DFT results

Compound	Symmetry	Method	Atomic volume [Å³ per atom]
La3As2S	Immm	r2SCAN+rVV10	28